Calculated properties

crystal; space group; method; volume [Å³ per atom]
strontium gold oxide (SrAu₂O₂); I4₁/amd, no. 141; r2SCAN; 18
La-Ru-Os compound La₂RuOs₃; R3̄m, no. 166; r2SCAN; 19
cesium sodium antimonide (CsNa₂Sb); Pmmn, no. 59; HSE06+D3; 35
silver tantalum selenide (AgTa₃Se₆); Cmc2₁, no. 36; r2SCAN; 24